* MnNi6In (P4/mmm, no. 123): MS2 (remark: doubtful) volume 11.7 Å³/atom
* Ti2Fe2Ir2AlGa (P-4m2, no. 115): MACE-MPA-0 (machine-learned potential) volume 13.5 Å³/atom